Calculated properties

| crystal | symmetry | case | method | magnetic moment [μB/atom] |
|---|---|---|---|---|
| Ni$_4$Fe$_5$Mn (110) surface | P4mm, #99 | film thickness 3.4 Å | HSE06 | 2.4 |